(N₂)_i in amorphous In–Ga–Zn–O (In:Ga:Zn = 1:2:1), site beside a cavity, molecular N₂ when q = 0, no metal–N bond at either end, n-type limit with EF at the CBM, vs. N₂ gas | HSE (remark: a learned potential made the glass; not checked against measurements; without dispersion; one site in one model; includes a lasting rearrangement of the glass) | defect formation energy, q = 0 1.41 eV